## ordered Sn0.25Si0.75 (space group P-4m2), +3% biaxial (001) strain at constant perpendicular cell length
DFT-r2SCAN results
total energy per atom referenced to zero strain: 22.22 meV atom⁻¹
mean in-plane normal stress in the tension-positive convention: 4.798 GPa